DFT results

We ran DFT-PBE on AlScO3 (Cm, no. 8) (under biaxial strain of -1% in the (100) plane) and found that its lattice parameter a is 12.78 Å, its b lattice parameter is 3.109 Å, its cell parameter along the c axis is 5.903 Å, its theoretical density is 3.505 g/cm³, its average nearest-neighbor distance ⟨d_NN⟩ is 1.876 Å and its shortest O–neighbor distance in the first coordination shell is 1.811 Å. As measured, unstrained AlScO3 (perovskite, Pnma) has a density of 4.28 g/cm³.
We ran DFT-PBEsol on VHf2N3 (P21/m, no. 11) (ferromagnetic) and found that its lattice parameter a is 5.335 Å, its b lattice parameter is 3.109 Å, its cell parameter along the c axis is 7.599 Å, its theoretical density is 11.86 g/cm³, its average nearest-neighbor distance ⟨d_NN⟩ is 2.153 Å and its angle β between the conventional lattice vectors a and c is 90.88 degrees.